DFT results

We ran r²SCAN+U shifted to the HSE06 gap on LiUBrF4 (C2/m, no. 12) and found that its energy at which direct absorption first reaches 1 per micrometre is 3.25 eV, its calculated onset–gap separation (E_onset − E_gap) is 0.00 eV, its energy at which direct absorption first reaches 10 per micrometre is 5.02 eV, its optical absorption coefficient for vertical transitions at a wavelength of 589 nm is 0.00 per μm and its ideal solar cell efficiency for a 0.5 μm thick absorber with direct absorption only is 0.9 %.